DFT results

Within PBE, CuAl$_3$ [#123] is found to have a unit-cell parameter a of 2.797 Å, a cell length c of 7.718 Å, a density of 3.972 g cm⁻³ and a mean NN distance of 2.664 Å.
Within PBEsol, InGa$_2$N$_3$ [#44] is found to have a unit-cell parameter a of 3.278 Å, a b lattice parameter of 9.884 Å, a cell length c of 4.671 Å, a density of 6.501 g cm⁻³ and a mean NN distance of 1.976 Å.
PrFeB$_4$ [#55] was studied in PBE, where its unit-cell parameter a equals 6.034 Å, its b lattice parameter equals 11.69 Å and its cell length c equals 3.528 Å.
ordered HgS$_{0.5}$Te$_{0.5}$ [#156] (-1% uniaxial deformation along [0001]) was studied in PBEsol, where its unit-cell parameter a equals 4.395 Å, its cell length c equals 7.132 Å, its density equals 7.805 g cm⁻³, its mean NN distance equals 2.617 Å, its shortest center-to-vertex distance in the Te coordination polyhedron equals 2.764 Å and its maximum first-shell bond length around tellurium equals 2.806 Å.
Within PBE, NbMoRuAu [F-43m] (at 2 GPa) is found to have a unit-cell parameter a of 6.400 Å, a density of 12.34 g cm⁻³, a mean NN distance of 2.771 Å and a ⟨d$_{NN}$⟩ (Nb site, 8-fold coordination) of 2.771 Å.
Within PBE, AgAuCd$_2$Bi$_2$ [#160] ((0001) in-plane biaxial strain of +0.5%) is found to have a unit-cell parameter a of 4.855 Å, a cell length c of 23.42 Å, a density of 9.873 g cm⁻³, a mean NN distance of 2.948 Å, a shortest center-to-vertex distance in the Au coordination polyhedron of 2.944 Å and a maximum first-shell bond length around gold of 2.964 Å.
Experiment gives unstrained RuO2 (tetragonal, P42/mnm) a = 4.51, c = 3.11 Å and a density of 6.97 g/cm³ (relative density). Within PBEsol, rutile RuO$_2$ ((001) in-plane biaxial strain of -2.4%) is found to have a unit-cell parameter a of 4.361 Å, a cell length c of 3.148 Å, a density of 7.380 g cm⁻³, a mean NN distance of 1.904 Å, a shortest center-to-vertex distance in the Ru coordination polyhedron of 1.904 Å and a maximum first-shell bond length around ruthenium of 1.967 Å.
Within PBEsol, ordered In$_{0.5}$Al$_{1.5}$O$_3$ [#155] ((0001) in-plane biaxial strain of -2%) is found to have a unit-cell parameter a of 4.860 Å, a cell length c of 27.13 Å, a density of 5.237 g cm⁻³, a mean NN distance of 1.873 Å, a shortest center-to-vertex distance in the In coordination polyhedron of 2.060 Å and a maximum first-shell bond length around indium of 2.218 Å.
Experimentally, unstrained Zr6CoAl2 (β1-K2UF6 type, P-62m) has a = 7.93, c = 3.31 Å (X-ray powder diffraction) and a density of 6.08 g/cm³ (X-ray density, X-ray powder diffraction). Within PBEsol, Zr6CoAl2 [P-62m] (+1.5% uniaxial strain along [11-20]) is found to have a unit-cell parameter a of 7.854 Å, a cell length c of 3.273 Å, a density of 6.211 g cm⁻³, a mean NN distance of 2.753 Å, a shortest center-to-vertex distance in the Zr coordination polyhedron of 2.559 Å and a maximum first-shell bond length around zirconium of 3.273 Å.
Within PBEsol, ordered PbS$_{0.5}$Te$_{0.5}$ [#59] is found to have a unit-cell parameter a of 4.343 Å, a b lattice parameter of 6.230 Å, a cell length c of 8.733 Å, a density of 8.070 g cm⁻³ and a mean NN distance of 2.995 Å.
MgCdSn2O6 [Pmn21] was studied in PBEsol, where its unit-cell parameter a equals 7.830 Å, its b lattice parameter equals 5.525 Å, its cell length c equals 5.373 Å, its density equals 6.717 g cm⁻³, its mean NN distance equals 2.085 Å and its shortest center-to-vertex distance in the O coordination polyhedron equals 2.051 Å.
Tl2Ga2SSe3 [P3m1] (at 0.5 GPa) was studied in PBE+D3(BJ), where its unit-cell parameter a equals 3.899 Å, its cell length c equals 15.90 Å, its density equals 6.484 g cm⁻³, its mean NN distance equals 2.567 Å, its shortest center-to-vertex distance in the Ga coordination polyhedron equals 2.514 Å and its maximum first-shell bond length around gallium equals 2.626 Å.
Within PBEsol, MgAg$_6$ [#139] is found to have a unit-cell parameter a of 2.926 Å, a cell length c of 27.61 Å, a density of 9.431 g cm⁻³, a mean NN distance of 2.855 Å, a shortest center-to-vertex distance in the Mg coordination polyhedron of 2.859 Å and a maximum first-shell bond length around magnesium of 2.926 Å.
Within PBE+U, Na$_4$Eu$_2$SnP$_4$ [#9] is found to have a unit-cell parameter a of 9.554 Å, a b lattice parameter of 16.57 Å, a cell length c of 7.322 Å and an angle β between the conventional lattice vectors a and c of 91.60 °.
Within PBE, InGaAlP3 [Cm] (at 4 GPa) is found to have a unit-cell parameter a of 13.03 Å, a b lattice parameter of 3.925 Å, a cell length c of 5.566 Å, a density of 3.927 g cm⁻³, a mean NN distance of 2.371 Å and a shortest center-to-vertex distance in the Ga coordination polyhedron of 2.344 Å.
InGaPSb [R3m] (-1.5% biaxial strain in the (0001) plane) was studied in PBEsol, where its unit-cell parameter a equals 4.175 Å, its cell length c equals 20.90 Å, its density equals 5.324 g cm⁻³, its mean NN distance equals 2.462 Å, its shortest center-to-vertex distance in the Ga coordination polyhedron equals 2.350 Å and its maximum first-shell bond length around gallium equals 2.594 Å.